DFT results

1. NbPd₂ (Immm), Fuchs–Sondheimer p = 0, no grain-boundary scattering, averaged over orientations: PBEsol + a Boltzmann size-effect model (remark: not checked against measurements; its bulk resistivity comes from a calculation that missed its lab check) 295 K resistivity of a 5 nm-thick film 22.5 μΩ·cm, 295 K resistivity of a 10 nm-thick film 17.5 μΩ·cm, 295 K resistivity of a 20 nm-thick film 14.9 μΩ·cm, 295 K resistivity of a 50 nm-thick film 13.3 μΩ·cm
2. cubic BP, F_P, off-site F, q = +1, total spin moment 1 μB: DFT (r2SCAN) closest F···B contact distance among B atoms adjacent to F or to its site before relaxation 1.47 Å, k_stretch(F–B) for the B closest to F among those adjacent to it or to its initial site 13.0 eV/Å², F–B distance for the 2nd nearest B atom among the neighbors of F and of its initial site 2.47 Å, F–B bond-stretching force constant k (2nd closest B among the neighbours of F and of its original site) -0.3 eV/Å², interatomic distance between F and the 3rd through 4th nearest of the boron atoms neighboring it or its unrelaxed position 2.51 Å, stretching constant k(F–B) for the 3rd–4th nearest B among atoms neighboring F or its starting site 0.0 eV/Å²
3. α-Ga₂O₃, Al_Ga, defect charge q = 0, orientation-averaged: HSE06 (partly with r²SCAN force constants) + T-matrix and Boltzmann transport (remark: the same calculation in r2SCAN missed its lab check) defect concentration nd that lowers κL by 10% at 300 K 5e+20 cm^-3
4. an adlayer of atomic O on Al/Rh-terminated RhAl(110), 1.01 nm² cell: rev-vdW-DF2 (remark: not checked against measurements; the surface itself rearranges; at best metastable in rev-vdW-DF2; lies above a mixture of thinner and denser layers in rev-vdW-DF2; may be far too high, as forms that rebuild the surface were set aside) adlayer formation energy per adsorbate at 13.8/nm², with gas-phase O₂ as the reference state -2.57 eV
5. Cl-doped SnO₂ (P42/mnm, 3.12% of O sites substituted, 1.7×10²¹ cm⁻³), periodic dopants (q = 0, site sym. mm2), undoped r2SCAN cell, w/o SOC: DFT (r2SCAN) (remark: the same calculation in HSE06 missed its lab check; another form is close in energy, and other methods may prefer it) computed ΔEg (undoped host, same electron density, jellium background) -0.012 eV, optical band gap widening (undoped host, same electron concentration, jellium background) 1.813 eV, optical effective mass of the undoped host with the same number of electrons added in a jellium background 0.453 m_e, unscreened Drude plasma energy with the dopants replaced by jellium at the same free-electron density 2.29 eV
6. wz-Al₀.₇₅Sc₀.₂₅N with Si and compensating vacancies on 12.5% and 4.17% of the cation lattice sites, respectively, σ = 0, single SQS configuration, Al₂₈Sc₁₂Si₆N₄₈: r²SCAN+rVV10 crystal density 3.343 g/cm3, effective frequency of polar phonons polarised perpendicular to c 613 cm^-1, effective polar phonon frequency along the c axis 473 cm^-1
7. AlH(CH₃)₂Cl* + RuCl(CO)₃* → Al(CH₃)₂Cl* + RuHCl(CO)₃* step on the (100) surface of RuAl with Al termination: r²SCAN+rVV10//rev-vdW-DF2 (remark: this method puts whole depositions too far uphill) reaction energy for separately adsorbed reactants and products 0.45 eV
8. amorphous ternary oxide containing gallium and zinc in a mole ratio of 1 to 5, O atom (bonded to 2 Ga and 1 Zn; 3.38 Å from the defect) at an O vacancy (charge +2; the missing O was bonded to 1 Ga and 3 Zn; nearest metals Zn at 2.3 Å, Zn at 2.4 Å, Ga at 2.7 Å, Zn at 2.7 Å and Zn at 3.2 Å): DFT (r2SCAN) (remark: such values missed their lab check; a learned potential made the glass) ¹⁷O NMR quadrupolar coupling parameter C_Q 5.55 MHz, η (EFG) 0.39
9. gas-phase reaction NbOCl3 → NbOCl2 + Cl: RPBE//PBE0-D3(BJ) (remark: not checked against measurements) ΔrH(298 K) 423.7 kJ mol⁻¹
10. amorphous ternary oxide containing indium and zinc in a mole ratio of 5 to 1, O atom (bonded to 3 In and 1 Zn; 3.11 Å from the defect) at interstitial H (charge -1; as H on metal; nearest metals In at 1.9 Å, In at 2.3 Å, Zn at 2.6 Å, Zn at 2.9 Å and In at 3.2 Å): DFT (r2SCAN) (remark: such values missed their lab check; a learned potential made the glass; usually not the lowest form at this charge; the sign means little, as η is near 1) ¹⁷O NMR quadrupolar coupling parameter C_Q -1.59 MHz, η (EFG) 0.92
11. reaction Ta((CH3)3CN)(N(CH3)2)3* → Ta((CH3)3CN)(CH3NCH2)(N(CH3)2)2* + H* on Al-terminated Al3Ta(110) precovered with 15.1 H per nm², supercell area of 1.86 nm²: rev-vdW-DF2 transition-state C–H bond length for the bond being broken 1.92 Å, abs(ν_imag) at the TS, rigid slab 414 cm^-1, Q_ads^TS (Bader, net) -0.80 e, change in forward activation energy on including zero-point energy -0.21 eV
12. all-amorphous HfO₂-on-SiO₂ stack, Hf atom (bonded to 1 H at 1.80 Å and 5 O at 2.05 to 2.31 Å; bonded to the added H; 1.0 Å into the amorphous HfO2 from the interface) at interstitial H (charge -1; 0.5 Å into the amorphous SiO2 from the interface) in a stack: HSE06 ΔSCF (remark: atoms' shifts narrowly missed their lab check; one small model of the interface; includes a wider rearrangement of the stack; the frozen core made Hf's shifts 21% too large in test molecules) Hf 4f XPS peak shift toward higher binding energy from the average position inside the amorphous HfO₂ before the defect is introduced -0.28 eV
13. reaction 3 IrCl(CO)3(g) + 13/6 Si3H8(g) → Ir3Si5(s) + 3/2 SiCl2(g) + 9 CO(g) + 26/3 H2(g): RPBE//rev-vdW-DF2 (remark: this method missed its lab check, putting depositions too far uphill) reaction energy without zero-point or thermal corrections 0.72 eV, thermodynamic driving force as ΔG of reaction at 200 °C, each gas at 1 bar -7.90 eV, thermodynamic driving force as ΔG of reaction at 300 °C, each gas at 1 bar -9.51 eV, thermodynamic driving force as ΔG of reaction at 400 °C, each gas at 1 bar -11.11 eV
14. gas-phase dissociative electron attachment e⁻ + Li(MeCp) → Li + MeCp⁻: ωB97M-V//ωB97X-D3(BJ) (remark: not checked against measurements) reaction threshold energy from thermochemistry at 0 K 1.93 eV
15. clean rutile-type SnO₂(110), etch step CHF3(g) → CF2 (near the surface, with no covalent bond to it) + F (on 1 Sn) + H (on 1 O) (CHF3 breaking its C-F bond), cell area 1.29 nm²: transition-state theory on rev-vdW-DF2//r²SCAN+rVV10 (remark: not checked against measurements; sensitive to the slab's thickness) decadic logarithm of the barrier-crossing frequency per vacant site in s⁻¹ from the gas at 1 Torr and 25 °C 0.8, decadic logarithm of the barrier-crossing frequency per vacant site in s⁻¹ from the gas at 1 Torr and 250 °C 1.2, decadic logarithm of the barrier-crossing frequency per vacant site in s⁻¹ from the gas at 1 Torr and 600 °C 1.7, log10 of the elementary-step rate constant in s⁻¹ from the adsorbed state at T = 25 °C 3.4, log10 of the elementary-step rate constant in s⁻¹ from the adsorbed state at T = 250 °C 7.5, log10 of the elementary-step rate constant in s⁻¹ from the adsorbed state at T = 600 °C 9.7
16. one W atom on free-standing intact monolayer h-BN under 6% biaxial tension, adsorption configuration, supercell of 72 atoms excluding the adatom: r²SCAN+rVV10 HOMO energy relative to the vacuum level on the atom's side -3.90 eV, bottom empty electronic level, measured from the vacuum level on the side where the atom sits -2.25 eV
17. amorphous mixed oxide of indium, gallium and zinc in the atomic proportions 4:2:3, O atom (bonded to 1 In and 2 Zn; 3.23 Å from the defect) at an O vacancy holding one H (charge +1; as H on metal; the missing O was bonded to 2 In and 2 Zn; nearest metals Zn at 1.8 Å, Zn at 1.9 Å, In at 2.0 Å, In at 2.6 Å and In at 3.7 Å): LAK on r²SCAN geometries (remark: such values missed their lab check; a learned potential made the glass) ¹⁷O NMR quadrupolar coupling parameter C_Q 5.25 MHz
18. monoclinic ZrO2 (P21/c), Mo on Zr's site, net spin 2 μB at charge 0 and 3 μB at charge -1: hybrid DFT (HSE06) (remark: such barriers missed their lab check, and real ones can be far lower) classical electron-capture energy barrier from the crossing of the configuration-coordinate curves, initial charge 0 0.00 eV, ΔEb for e⁻ capture (Marcus), initial charge state 0 0.00 eV
19. dipolar dissociation (DD) channel e⁻ + ReO₂(NH₂) → O⁻ + [ReO(NH₂)]⁺ + e⁻ (gas phase): B2GP-PLYP-D3(BJ)//ωB97X-D3(BJ) (remark: not checked against measurements) reaction threshold energy from thermochemistry at 0 K 13.97 eV
20. hydroxylated monoclinic HfO2(-111), with 2.3 terminal OH and 2.3 bridging OH per nm², surface O atom (bonded to H and Hf, and to Zr of the adsorbate; 0.1 Å above the adsorbate-free surface's top heavy atom) beside the adsorbed product of the step O-H* + ZrCl4 → O-ZrCl3* + HCl, coverage 0.76 per nm²: r²SCAN+rVV10 (remark: the product may have lower forms) bonded O–H distance 0.96 Å, bonded O–Hf distance 2.15 Å, O(surface)-Zr(adsorbate) bond distance 2.07 Å
21. gaseous P(O)H2, name: dihydridooxophosphorus: ωB97X-D3(BJ) harmonic frequency 1 of 6 (lowest to highest) 799 cm^-1, harmonic frequency 2 of 6 (lowest to highest) 846 cm^-1, harmonic frequency 3 of 6 (lowest to highest) 1127 cm^-1, harmonic frequency 4 of 6 (lowest to highest) 1190 cm^-1, harmonic frequency 5 of 6 (lowest to highest) 2386 cm^-1, harmonic frequency 6 of 6 (lowest to highest) 2425 cm^-1
22. polar o-HfO₂ with 12.5% of the cations replaced by Al and 3.12% of the O sites left vacant as compensation, (001)-oriented film, ε = -2% (biaxial), one Hf₂₈Al₄O₆₂ special quasirandom structure, monodomain, x1 along the long cell axis, x3 along P referenced to fluorite: DFT-LDA (remark: not checked against measurements; a more distorted form of the stress-free polar phase is lower) elastic stiffness constant C44 84 GPa, elastic stiffness constant C55 49 GPa, elastic stiffness constant C66 122 GPa
23. decomposition of surface-bound SiH₄ to surface-bound SiH₃ and H on Mo(110) with 10.7 coadsorbed O atoms per nm², supercell area of 1.12 nm²: harmonic transition-state theory on RPBE//rev-vdW-DF2 (remark: an adsorbed state may be short-lived; it may split as it lands; the layer has a lower arrangement that the search missed) log10 k_fwd (s⁻¹) at 200 °C 5.1, log10 k_fwd (s⁻¹) at 300 °C 6.3, log10 k_fwd (s⁻¹) at 400 °C 7.2
24. PH₃ adsorbed on the bare (0001) facet of Ru, adsorbed without dissociation, 0.99/nm²: vdW-DF2 (remark: at best metastable, as a reacted form is lower in r2SCAN+rVV10) shortest P-Ru bond length between adsorbate and surface 2.37 Å